DFT results

Compound  Symmetry  Method  Result
Hf₂BiSb  No. 99  DFT (r2SCAN)  volume 25.2 Å³/atom
C₈H₈N₁₈O₈  No. 2  r2SCAN+rVV10  shear modulus 7.5 GPa; Young's modulus 20.0 GPa; Poisson ratio 0.33; density 1.95 g/cm³; hydrostatic bulk modulus 17.5 GPa; universal anisotropy index 15